Relaxed structures from a DFT study of one Se atom on free-standing graphene with a 21.8° tilt boundary of pentagons and heptagons

They can include metastable forms, forms that only their symmetry keeps from distorting, and reference structures, such as a clean host or a free molecule. Many lattices were held, and may come from another functional. Learned potentials proposed many of the starting structures, and made any amorphous part.

A sheet (96 C and 1 Se atoms), relaxed in r2SCAN+rVV10:
97
Lattice="13.0581 0 0 0 19.3566 0 0 0 14" pbc="T T F"
C 2.809 7.303 5.648
C 6.511 7.964 5.648
C 5.12 8.292 5.64
C 2.324 8.574 5.597
C 8.857 8.571 5.615
C 0.97 8.962 5.615
C 7.499 8.963 5.614
C 3.178 9.678 5.583
C 4.565 9.678 5.614
C 9.709 9.678 5.609
C 11.095 9.678 5.644
C 0.97 10.395 5.615
C 7.499 10.393 5.614
C 2.324 10.783 5.596
C 8.857 10.786 5.614
C 5.12 11.065 5.64
C 6.511 11.393 5.646
C 2.809 12.054 5.647
C 6.065 5.513 5.726
C 4.681 5.809 5.711
C 1.849 6.267 5.705
C 8.379 6.259 5.718
C 0.454 6.594 5.71
C 6.984 6.59 5.692
C 4.223 7.157 5.663
C 10.754 7.153 5.703
C 9.338 7.3 5.676
C 13.04 7.964 5.666
C 11.649 8.29 5.672
C 11.649 11.067 5.671
C 13.04 11.393 5.665
C 9.338 12.057 5.674
C 4.223 12.2 5.661
C 10.754 12.204 5.701
C 0.454 12.763 5.708
C 6.984 12.767 5.69
C 1.849 13.09 5.703
C 8.379 13.098 5.715
C 4.681 13.547 5.709
C 6.065 13.843 5.724
C 5.604 3.083 5.815
C 4.211 3.413 5.805
C 1.382 3.869 5.834
C 7.91 3.861 5.825
C 6.526 4.158 5.782
C 3.741 4.741 5.755
C 10.275 4.726 5.842
C 2.323 4.945 5.763
C 8.847 4.934 5.798
C 12.594 5.515 5.777
C 11.212 5.806 5.772
C 11.212 13.551 5.77
C 12.594 13.842 5.775
C 2.323 14.412 5.761
C 8.847 14.423 5.795
C 3.741 14.616 5.753
C 10.275 14.631 5.84
C 0 15.194 5.849
C 6.526 15.199 5.78
C 1.382 15.487 5.832
C 7.91 15.496 5.824
C 4.21 15.944 5.803
C 5.604 16.274 5.813
C 2.877 0 5.933
C 5.084 0.725 5.886
C 3.735 1.108 5.901
C 7.473 1.377 5.917
C 6.073 1.709 5.861
C 3.25 2.381 5.859
C 1.839 2.528 5.879
C 8.365 2.511 5.919
C 0 4.162 5.851
C 1.839 16.828 5.878
C 8.365 16.846 5.918
C 3.25 16.975 5.857
C 6.073 17.648 5.861
C 7.473 17.979 5.916
C 3.735 18.249 5.9
C 5.084 18.632 5.885
C 1.495 0 5.981
C 8.02 0 5.993
C 0.936 1.391 5.976
C 9.779 2.369 6.045
C 12.144 3.083 5.98
C 10.742 3.412 5.973
C 10.742 15.944 5.971
C 12.144 16.273 5.978
C 9.779 16.988 6.044
C 0.936 17.965 5.975
C 12.629 1.731 6.095
C 12.629 17.625 6.094
C 9.413 0 6.172
C 10.244 1.112 6.244
C 10.244 18.245 6.243
C 11.63 0.742 6.444
C 11.63 18.614 6.444
Se 11.837 -0.001 8.417

A sheet (96 C and 1 Se atoms), relaxed in r2SCAN+rVV10:
97
Lattice="13.0581 0 0 0 19.3566 0 0 0 14" pbc="T T F"
C 3.173 9.678 5.541
C 2.806 7.297 5.626
C 9.334 7.3 5.638
C 6.507 7.963 5.631
C 13.038 7.963 5.626
C 5.114 8.288 5.626
C 11.644 8.29 5.629
C 2.321 8.57 5.552
C 8.85 8.571 5.566
C 0.967 8.959 5.566
C 7.493 8.96 5.578
C 4.56 9.678 5.589
C 9.702 9.678 5.555
C 11.09 9.678 5.596
C 0.967 10.398 5.567
C 7.493 10.397 5.579
C 2.321 10.787 5.553
C 8.85 10.786 5.568
C 5.114 11.069 5.627
C 11.644 11.066 5.63
C 6.507 11.394 5.633
C 13.039 11.394 5.628
C 2.806 12.06 5.628
C 9.334 12.057 5.64
C 4.678 5.8 5.739
C 11.209 5.806 5.738
C 1.849 6.259 5.698
C 8.376 6.261 5.706
C 0.454 6.589 5.687
C 6.981 6.588 5.693
C 4.22 7.15 5.656
C 10.75 7.155 5.663
C 4.22 12.206 5.658
C 10.75 12.201 5.666
C 0.454 12.768 5.689
C 6.981 12.769 5.696
C 1.849 13.098 5.7
C 8.376 13.096 5.709
C 4.678 13.557 5.742
C 11.209 13.551 5.741
C 3.743 4.727 5.82
C 10.271 4.735 5.809
C 2.322 4.934 5.803
C 8.848 4.938 5.797
C 6.064 5.51 5.765
C 12.593 5.513 5.757
C 6.064 13.847 5.767
C 12.593 13.844 5.76
C 2.322 14.423 5.805
C 8.848 14.419 5.801
C 3.743 14.63 5.823
C 10.271 14.622 5.812
C 12.136 3.088 5.936
C 10.742 3.412 5.913
C 1.386 3.862 5.89
C 7.91 3.864 5.879
C -0.001 4.158 5.853
C 6.527 4.157 5.865
C -0.001 15.199 5.856
C 6.527 15.2 5.868
C 1.386 15.495 5.893
C 7.91 15.493 5.882
C 10.742 15.945 5.916
C 12.137 16.269 5.938
C 7.472 1.383 6.046
C 12.614 1.717 6.045
C 9.785 2.374 6.008
C 8.369 2.517 5.975
C 5.609 3.079 5.984
C 4.214 3.402 5.971
C 4.214 15.955 5.974
C 5.609 16.277 5.986
C 8.369 16.84 5.977
C 9.785 16.983 6.01
C 12.614 17.64 6.046
C 7.472 17.974 6.047
C 8.03 0 6.093
C 9.417 0 6.139
C 11.628 0.716 6.124
C 10.271 1.107 6.122
C 0.937 1.411 6.118
C 6.08 1.712 6.094
C 1.842 2.52 6.051
C 1.842 16.836 6.052
C 6.08 17.645 6.095
C 0.937 17.945 6.119
C 10.271 18.25 6.123
C 11.628 18.641 6.125
C 3.263 2.372 6.154
C 3.263 16.985 6.156
C 5.09 0.726 6.297
C 5.09 18.631 6.298
C 1.449 0 6.429
C 3.756 1.128 6.417
C 3.756 18.229 6.418
C 2.898 0 6.658
Se 1.936 0.001 8.459

A sheet (96 C and 1 Se atoms), relaxed in r2SCAN+rVV10:
97
Lattice="13.0581 0 0 0 19.3566 0 0 0 14" pbc="T T F"
C 8.036 0 5.812
C 9.424 -0.001 5.797
C 10.283 1.105 5.841
C 7.485 1.387 5.835
C 8.379 2.52 5.842
C 7.918 3.869 5.85
C 8.377 6.267 5.843
C 6.982 6.593 5.837
C 4.22 7.16 5.838
C 2.806 7.303 5.839
C 9.334 7.303 5.839
C 6.507 7.968 5.823
C 13.036 7.97 5.849
C 5.111 8.293 5.822
C 11.64 8.296 5.849
C 2.319 8.573 5.816
C 8.847 8.573 5.819
C 0.963 8.959 5.827
C 7.491 8.958 5.812
C 3.169 9.677 5.804
C 4.558 9.676 5.811
C 9.697 9.679 5.819
C 11.086 9.679 5.836
C 0.963 10.396 5.826
C 7.492 10.397 5.806
C 2.316 10.781 5.812
C 8.844 10.784 5.81
C 5.111 11.062 5.814
C 11.639 11.065 5.846
C 6.504 11.389 5.81
C 13.034 11.39 5.849
C 2.803 12.051 5.831
C 9.33 12.056 5.821
C 4.218 12.195 5.827
C 10.745 12.199 5.843
C 6.978 12.761 5.814
C 8.372 13.089 5.818
C 4.678 13.542 5.84
C 6.059 13.838 5.825
C 8.843 14.417 5.823
C 10.265 14.616 5.847
C 6.523 15.195 5.825
C 7.908 15.488 5.817
C 8.367 16.838 5.811
C 9.781 16.979 5.817
C 6.081 17.647 5.85
C 7.477 17.973 5.816
C 10.269 18.249 5.803
C 5.108 0.719 5.906
C 11.633 0.721 5.896
C 6.091 1.711 5.867
C 9.794 2.379 5.854
C 5.616 3.086 5.88
C 12.139 3.093 5.917
C 4.219 3.412 5.916
C 10.747 3.416 5.882
C 1.385 3.879 5.931
C 0 4.168 5.917
C 6.531 4.16 5.857
C 3.746 4.741 5.891
C 10.273 4.744 5.869
C 2.322 4.945 5.898
C 8.851 4.941 5.853
C 6.066 5.517 5.852
C 12.593 5.522 5.888
C 4.68 5.81 5.858
C 11.208 5.814 5.872
C 1.848 6.269 5.868
C 0.453 6.596 5.869
C 10.748 7.163 5.853
C 0.452 12.762 5.873
C 1.845 13.084 5.867
C 11.204 13.547 5.865
C 12.59 13.842 5.898
C 2.322 14.408 5.9
C 3.74 14.614 5.877
C 13.052 15.19 5.945
C 4.212 15.94 5.893
C 10.736 15.941 5.856
C 5.606 16.27 5.851
C 12.126 16.267 5.924
C 5.099 18.639 5.903
C 11.628 18.63 5.872
C 2.914 0.003 6.04
C 3.753 1.106 5.975
C 0.944 1.423 6.03
C 12.614 1.722 5.953
C 3.267 2.381 5.975
C 1.844 2.532 5.984
C 1.388 15.479 5.961
C 1.864 16.803 6.039
C 3.252 16.97 5.976
C 12.58 17.634 5.977
C 3.74 18.259 5.981
C 1.506 0.031 6.22
C 0.932 17.949 6.243
Se 1.06 18.653 8.203

A sheet (96 C and 1 Se atoms, net moment 2 μB), relaxed in r2SCAN+rVV10:
97
Lattice="13.0581 0 0 0 19.3566 0 0 0 14" pbc="T T F"
C 10.748 3.42 5.441
C 1.387 3.876 5.438
C 7.916 3.875 5.438
C 0.003 4.169 5.426
C 6.531 4.168 5.436
C 3.746 4.746 5.423
C 10.275 4.746 5.409
C 2.323 4.948 5.416
C 8.852 4.947 5.409
C 6.067 5.524 5.411
C 12.596 5.525 5.403
C 4.683 5.817 5.409
C 11.212 5.818 5.397
C 1.851 6.273 5.398
C 8.379 6.273 5.392
C 0.456 6.601 5.399
C 6.985 6.601 5.398
C 4.223 7.167 5.404
C 10.752 7.167 5.394
C 2.809 7.31 5.396
C 9.337 7.31 5.383
C 6.511 7.975 5.405
C 13.04 7.975 5.409
C 5.117 8.301 5.417
C 11.646 8.301 5.412
C 2.323 8.581 5.404
C 8.852 8.582 5.385
C 0.968 8.968 5.417
C 7.497 8.968 5.405
C 3.175 9.686 5.429
C 4.563 9.685 5.441
C 9.704 9.686 5.414
C 11.092 9.686 5.434
C 7.497 10.404 5.448
C 3.747 1.113 5.547
C 0.953 1.394 5.513
C 7.482 1.392 5.525
C 6.088 1.718 5.516
C 12.617 1.721 5.502
C 3.261 2.384 5.494
C 9.79 2.384 5.485
C 1.846 2.527 5.48
C 8.375 2.526 5.481
C 5.613 3.092 5.469
C 12.143 3.092 5.452
C 4.219 3.42 5.458
C 0.968 10.403 5.455
C 2.323 10.79 5.462
C 8.852 10.791 5.454
C 5.117 11.069 5.486
C 11.646 11.07 5.485
C 6.511 11.396 5.494
C 13.04 11.396 5.494
C 2.809 12.06 5.512
C 9.338 12.06 5.515
C 4.224 12.203 5.521
C 10.753 12.203 5.524
C 0.457 12.768 5.536
C 6.986 12.768 5.544
C 1.851 13.095 5.545
C 1.508 0.008 5.559
C 2.894 0.008 5.576
C 8.035 0.007 5.585
C 9.424 0.008 5.61
C 5.101 0.726 5.558
C 11.631 0.729 5.562
C 10.276 1.113 5.552
C 8.38 13.096 5.557
C 4.683 13.551 5.562
C 11.212 13.551 5.566
C 6.068 13.845 5.573
C 12.597 13.844 5.566
C 2.324 14.421 5.575
C 8.853 14.421 5.598
C 3.747 14.623 5.582
C 10.276 14.623 5.6
C 0.003 15.199 5.586
C 6.532 15.2 5.602
C 1.387 15.493 5.585
C 7.916 15.493 5.614
C 4.22 15.949 5.602
C 10.748 15.949 5.625
C 5.614 16.277 5.608
C 12.143 16.276 5.606
C 1.847 16.841 5.589
C 8.376 16.843 5.63
C 3.262 16.985 5.603
C 9.791 16.987 5.649
C 12.619 17.648 5.6
C 6.088 17.651 5.605
C 0.955 17.977 5.578
C 7.482 17.978 5.609
C 3.747 18.258 5.603
C 5.101 18.644 5.594
C 11.631 18.647 5.628
C 10.275 18.259 5.654
Se 12.587 18.688 8.617

A sheet (96 C and 1 Se atoms), relaxed in r2SCAN+rVV10:
97
Lattice="13.0581 0 0 0 19.3566 0 0 0 14" pbc="T T F"
Se 13.01 0.101 5.435
C 11.606 1.33 5.935
C 0.763 2.042 5.963
C 12.476 2.376 6.197
C 10.302 1.232 6.435
C 11.823 18.202 6.424
C 1.452 18.817 6.546
C 9.552 0 6.61
C 1.776 2.785 6.576
C 3.624 1.082 6.651
C 3.188 2.422 6.723
C 10.412 18.184 6.677
C 2.802 19.221 6.664
C 5.012 0.71 6.892
C 9.772 2.447 6.949
C 12.033 3.469 6.898
C 8.148 19.349 6.948
C 12.669 17.279 6.991
C 1.016 17.577 7.017
C 3.714 18.184 7.043
C 7.487 1.368 7.076
C 6.047 1.685 7.062
C 4.161 3.408 7.122
C 1.343 4.049 7.133
C 5.069 18.626 7.081
C 8.363 2.526 7.199
C 5.571 3.07 7.215
C 10.655 3.557 7.18
C 9.873 16.974 7.212
C 7.547 17.982 7.21
C 13.02 4.381 7.286
C 6.113 17.673 7.311
C 3.713 4.742 7.443
C 8.446 16.846 7.374
C 3.3 16.905 7.403
C 7.882 3.858 7.497
C 6.489 4.137 7.495
C 2.298 5.014 7.508
C 10.763 15.886 7.537
C 12.167 16.08 7.513
C 1.918 16.619 7.464
C 5.661 16.286 7.585
C 10.203 4.791 7.668
C 8.791 4.946 7.747
C 6.036 5.494 7.723
C 4.651 5.787 7.723
C 7.971 15.502 7.674
C 4.271 15.926 7.682
C 12.562 5.618 7.776
C 6.58 15.215 7.758
C 1.433 15.352 7.83
C 11.162 5.842 7.899
C 1.834 6.293 7.908
C 8.871 14.409 7.879
C 10.284 14.596 7.87
C 0.035 15.076 7.866
C 8.333 6.255 8.002
C 0.44 6.638 8.027
C 6.944 6.569 7.97
C 4.205 7.133 7.998
C 6.103 13.854 7.976
C 3.792 14.606 7.968
C 2.799 7.292 8.131
C 6.488 7.945 8.129
C 5.097 8.266 8.131
C 7.002 12.767 8.1
C 8.393 13.088 8.09
C 4.721 13.544 8.083
C 11.215 13.525 8.106
C 12.613 13.774 8.128
C 2.373 14.344 8.06
C 10.714 7.159 8.18
C 9.294 7.283 8.218
C 6.516 11.389 8.212
C 13.029 7.98 8.292
C 11.623 8.288 8.31
C 7.468 8.94 8.306
C 4.563 9.654 8.309
C 7.485 10.389 8.321
C 5.125 11.051 8.254
C 9.334 12.046 8.267
C 4.249 12.191 8.264
C 10.751 12.184 8.27
C 0.477 12.72 8.323
C 1.883 13.044 8.299
C 2.328 8.541 8.431
C 8.819 8.553 8.379
C 9.68 9.661 8.447
C 11.071 9.664 8.41
C 8.838 10.775 8.394
C 11.643 11.046 8.379
C 13.049 11.358 8.436
C 2.84 12.026 8.411
C 0.974 8.942 8.475
C 3.188 9.646 8.493
C 0.985 10.377 8.553
C 2.346 10.76 8.565

A sheet (96 C and 1 Se atoms), relaxed in r2SCAN+rVV10:
97
Lattice="13.0581 0 0 0 19.3566 0 0 0 14" pbc="T T F"
C 5.092 0.713 5.744
C 3.735 1.102 5.746
C 2.881 0.005 5.833
C 9.421 -0.002 5.816
C 7.476 1.381 5.819
C 6.079 1.706 5.782
C 3.253 2.378 5.806
C 5.606 3.082 5.81
C 4.212 3.412 5.823
C 7.48 17.97 5.838
C 10.269 18.249 5.825
C 5.094 18.631 5.806
C 8.032 19.354 5.814
C 11.629 0.722 5.923
C 10.275 1.104 5.87
C 0.953 1.396 5.946
C 9.785 2.375 5.885
C 1.845 2.529 5.883
C 8.369 2.515 5.854
C 12.136 3.086 5.943
C 10.742 3.411 5.923
C 1.383 3.874 5.906
C 7.91 3.865 5.868
C 6.524 4.159 5.852
C 13.054 4.163 5.936
C 3.741 4.739 5.87
C 10.269 4.738 5.923
C 2.318 4.942 5.895
C 8.845 4.937 5.903
C 6.061 5.514 5.883
C 12.59 5.516 5.938
C 4.677 5.809 5.889
C 11.204 5.809 5.938
C 1.845 6.267 5.918
C 8.373 6.265 5.918
C 0.45 6.593 5.934
C 6.979 6.591 5.912
C 4.218 7.159 5.917
C 10.745 7.159 5.943
C 2.803 7.301 5.924
C 9.33 7.3 5.94
C 6.505 7.965 5.934
C 13.034 7.967 5.945
C 5.11 8.292 5.936
C 2.316 8.572 5.943
C 8.378 13.091 5.946
C 8.853 14.416 5.922
C 10.275 14.616 5.929
C 6.533 15.194 5.948
C 7.915 15.488 5.905
C 10.749 15.945 5.916
C 5.617 16.272 5.949
C 8.372 16.837 5.861
C 9.788 16.979 5.857
C 6.084 17.642 5.865
C 3.741 18.243 5.88
C 11.628 18.634 5.898
C 1.51 0.042 5.978
C 12.61 1.714 5.957
C 11.638 8.292 5.951
C 8.844 8.572 5.953
C 0.962 8.957 5.95
C 7.49 8.957 5.952
C 3.169 9.677 5.959
C 4.557 9.677 5.959
C 9.696 9.678 5.96
C 11.085 9.677 5.958
C 0.963 10.397 5.971
C 7.491 10.398 5.962
C 2.317 10.782 5.978
C 8.846 10.784 5.962
C 5.11 11.063 5.981
C 11.64 11.061 5.964
C 6.507 11.389 5.971
C 13.035 11.386 5.98
C 2.805 12.052 6.008
C 9.334 12.055 5.953
C 4.22 12.195 6.012
C 10.749 12.197 5.956
C 0.454 12.762 6.006
C 6.983 12.765 5.967
C 1.847 13.085 6.031
C 4.679 13.549 6.034
C 11.21 13.546 5.957
C 6.067 13.84 5.987
C 12.595 13.839 5.994
C 0.004 15.191 6.041
C 12.136 16.275 5.99
C 12.585 17.646 6.023
C 2.319 14.412 6.091
C 3.749 14.617 6.088
C 1.38 15.463 6.139
C 4.227 15.946 6.052
C 3.286 16.984 6.082
C 1.864 16.825 6.333
C 0.927 18.016 6.289
Se 1.36 17.516 8.256

A sheet (96 C and 1 Se atoms), relaxed in r2SCAN+rVV10:
97
Lattice="13.0581 0 0 0 19.3566 0 0 0 14" pbc="T T F"
C 2.323 8.539 5.525
C 3.174 9.647 5.488
C 0.965 10.366 5.542
C 2.32 10.754 5.505
C 8.844 8.538 5.588
C 0.966 8.927 5.557
C 7.487 8.925 5.599
C 4.558 9.647 5.593
C 9.694 9.647 5.569
C 11.082 9.647 5.638
C 7.486 10.367 5.596
C 8.841 10.754 5.581
C 2.808 7.278 5.7
C 9.331 7.269 5.712
C 6.506 7.93 5.693
C 13.037 7.945 5.712
C 5.111 8.256 5.681
C 11.639 8.268 5.714
C 5.11 11.038 5.663
C 11.637 11.031 5.687
C 6.503 11.364 5.68
C 13.034 11.353 5.671
C 2.806 12.02 5.658
C 9.325 12.026 5.695
C 4.218 12.174 5.72
C 10.741 12.164 5.746
C 8.375 6.233 5.814
C 6.979 6.555 5.795
C 4.221 7.122 5.761
C 10.746 7.132 5.781
C 0.451 12.72 5.795
C 6.975 12.74 5.777
C 1.849 13.041 5.81
C 8.369 13.062 5.796
C 6.067 5.479 5.929
C 4.68 5.772 5.933
C 1.85 6.264 5.886
C 0.455 6.583 5.878
C 4.677 13.524 5.877
C 11.199 13.506 5.889
C 6.062 13.818 5.897
C 12.587 13.785 5.947
C 8.839 14.384 5.94
C 10.266 4.724 6.042
C 8.847 4.913 5.962
C 11.205 5.795 5.958
C 2.328 14.348 6.025
C 10.258 14.574 5.995
C 6.524 15.177 6.034
C 7.913 15.465 6.046
C 7.919 3.833 6.061
C 6.532 4.123 6.06
C 3.75 4.716 6.15
C 12.594 5.517 6.068
C 3.743 14.585 6.05
C 8.381 2.487 6.194
C 2.328 4.966 6.151
C 13.051 15.119 6.172
C 1.391 15.381 6.239
C 10.725 15.885 6.207
C 5.612 16.247 6.216
C 8.377 16.811 6.194
C 7.483 1.353 6.261
C 9.797 2.35 6.307
C 5.621 3.053 6.256
C 10.733 3.412 6.259
C 4.213 15.911 6.292
C 12.111 16.172 6.33
C 9.791 16.945 6.312
C 6.082 17.626 6.318
C 7.48 17.947 6.26
C 8.05 19.328 6.323
C 6.087 1.681 6.351
C 4.227 3.39 6.377
C 0 4.202 6.379
C 9.44 19.328 6.44
C 10.291 1.082 6.474
C 12.106 3.128 6.488
C 1.399 3.967 6.475
C 10.289 18.212 6.517
C 5.11 0.697 6.625
C 1.863 16.669 6.606
C 3.276 16.903 6.645
C 12.579 17.502 6.645
C 5.105 18.616 6.571
C 11.654 0.711 6.674
C 11.644 18.58 6.691
C 12.54 1.797 6.805
C 3.309 2.405 6.803
C 0.892 17.639 6.894
C 3.771 18.196 6.871
C 3.79 1.113 6.99
C 1.913 2.74 7.026
C 3.028 19.31 7.236
C 0.798 1.772 7.426
Se 1.337 19.148 7.959
C 1.352 2.481 8.512

A sheet (96 C and 1 Se atoms), relaxed in r2SCAN+rVV10:
97
Lattice="13.0581 0 0 0 19.3566 0 0 0 14" pbc="T T F"
Se 1.353 17.547 5.739
C 1.859 16.834 7.656
C 0.922 18.024 7.711
C 1.375 15.47 7.834
C 0.958 10.402 7.945
C 2.313 10.787 7.934
C 5.105 11.069 7.946
C 13.03 11.391 7.948
C 2.8 12.057 7.919
C 4.214 12.201 7.921
C 0.449 12.767 7.935
C 1.842 13.091 7.911
C 4.674 13.555 7.914
C 2.314 14.419 7.868
C 3.744 14.624 7.873
C -0.001 15.197 7.931
C 4.222 15.952 7.924
C 3.28 16.992 7.909
C 1.505 0.048 8.027
C 12.605 1.719 8.042
C 12.131 3.091 8.042
C 13.049 4.168 8.036
C 10.264 4.743 8.04
C 12.585 5.521 8.018
C 11.199 5.813 8.013
C 1.84 6.272 8.027
C 8.368 6.269 8.024
C 0.445 6.598 8.009
C 6.974 6.596 8.028
C 4.213 7.163 8.019
C 10.74 7.163 7.992
C 2.798 7.306 8.006
C 9.325 7.304 7.989
C 6.5 7.97 7.993
C 13.029 7.971 7.985
C 5.105 8.297 7.992
C 11.633 8.297 7.978
C 2.311 8.577 7.971
C 8.839 8.576 7.96
C 0.957 8.962 7.966
C 7.485 8.962 7.963
C 3.164 9.682 7.952
C 4.552 9.682 7.961
C 9.691 9.682 7.951
C 11.08 9.682 7.963
C 7.486 10.403 7.953
C 8.841 10.788 7.951
C 11.635 11.066 7.965
C 6.502 11.394 7.956
C 9.329 12.06 7.976
C 10.744 12.202 7.98
C 6.977 12.77 7.972
C 8.373 13.096 7.996
C 11.204 13.551 7.995
C 6.062 13.846 7.964
C 12.59 13.845 7.961
C 8.848 14.421 8.037
C 10.27 14.621 8.034
C 6.528 15.199 8.019
C 5.612 16.278 8.029
C 12.131 16.281 7.997
C 12.58 17.652 7.977
C 11.624 0.726 8.087
C 10.27 1.109 8.14
C 0.948 1.402 8.053
C 9.78 2.38 8.108
C 1.841 2.534 8.108
C 8.364 2.52 8.132
C 10.737 3.416 8.057
C 1.378 3.879 8.07
C 7.905 3.87 8.104
C 6.519 4.164 8.116
C 3.736 4.744 8.094
C 2.314 4.947 8.068
C 8.84 4.942 8.057
C 6.056 5.519 8.071
C 4.672 5.814 8.062
C 7.91 15.493 8.066
C 10.744 15.949 8.066
C 8.367 16.842 8.125
C 9.783 16.984 8.138
C 6.079 17.648 8.125
C 3.736 18.248 8.125
C 11.623 18.639 8.114
C 2.876 0.01 8.178
C 8.027 0.002 8.186
C 9.417 0.003 8.196
C 7.471 1.386 8.173
C 6.074 1.711 8.209
C 3.248 2.384 8.188
C 5.601 3.087 8.171
C 4.207 3.417 8.158
C 7.475 17.974 8.154
C 10.264 18.253 8.186
C 5.088 18.636 8.196
C 5.087 0.719 8.259
C 3.73 1.107 8.261

A sheet (96 C and 1 Se atoms), relaxed in r2SCAN+rVV10:
97
Lattice="13.0581 0 0 0 19.3566 0 0 0 14" pbc="T T F"
C 8.026 -0.001 5.822
C 9.413 -0.001 5.819
C 5.118 8.295 5.843
C 2.324 8.572 5.834
C 8.854 8.576 5.846
C 0.969 8.959 5.839
C 7.497 8.965 5.835
C 3.176 9.676 5.817
C 4.563 9.677 5.823
C 9.706 9.679 5.833
C 11.094 9.677 5.844
C 0.968 10.392 5.825
C 7.497 10.395 5.817
C 2.322 10.78 5.813
C 8.853 10.784 5.816
C 5.119 11.063 5.814
C 11.647 11.064 5.834
C 6.509 11.39 5.81
C 13.039 11.389 5.83
C 2.808 12.05 5.813
C 9.337 12.054 5.812
C 4.222 12.196 5.81
C 10.752 12.199 5.823
C 0.455 12.76 5.829
C 6.983 12.763 5.801
C 1.849 13.086 5.823
C 8.377 13.092 5.802
C 4.681 13.543 5.806
C 11.211 13.546 5.825
C 6.064 13.839 5.799
C 12.594 13.839 5.835
C 2.323 14.409 5.828
C 8.849 14.417 5.8
C 3.742 14.612 5.815
C 10.273 14.621 5.815
C 6.527 15.194 5.794
C 7.91 15.489 5.793
C 4.215 15.939 5.813
C 10.744 15.944 5.822
C 5.607 16.27 5.798
C 8.368 16.839 5.793
C 3.256 16.972 5.836
C 9.783 16.983 5.8
C 6.079 17.645 5.805
C 7.474 17.973 5.804
C 3.743 18.245 5.829
C 10.265 18.252 5.813
C 5.092 18.635 5.824
C 5.088 0.723 5.878
C 11.612 0.704 5.941
C 3.746 1.106 5.937
C 10.266 1.103 5.886
C 7.472 1.386 5.862
C 6.085 1.716 5.877
C 9.783 2.375 5.935
C 8.372 2.521 5.899
C 5.615 3.089 5.897
C 4.224 3.419 5.923
C 7.915 3.871 5.902
C 6.533 4.166 5.892
C 3.748 4.743 5.914
C 10.272 4.745 5.937
C 2.329 4.944 5.926
C 8.849 4.946 5.908
C 6.068 5.521 5.883
C 12.594 5.517 5.935
C 4.685 5.815 5.885
C 11.21 5.813 5.925
C 1.852 6.266 5.892
C 8.379 6.269 5.885
C 0.455 6.595 5.896
C 6.985 6.598 5.872
C 4.225 7.16 5.862
C 10.753 7.163 5.889
C 2.809 7.301 5.86
C 9.338 7.306 5.875
C 6.511 7.969 5.85
C 13.042 7.963 5.868
C 11.646 8.294 5.868
C 0 15.193 5.851
C 1.384 15.482 5.851
C 12.14 16.273 5.856
C 1.846 16.824 5.872
C 12.615 17.642 5.899
C 0.95 17.958 5.927
C 11.625 18.643 5.883
C 2.889 19.345 5.901
C 3.265 2.385 5.966
C 1.868 2.548 6.032
C 12.128 3.11 6.043
C 10.741 3.421 5.978
C 1.395 3.865 5.984
C 13.05 4.164 5.991
C 1.518 19.319 5.977
C 0.97 1.366 6.235
C 12.588 1.709 6.187
Se 0.326 1.415 8.207
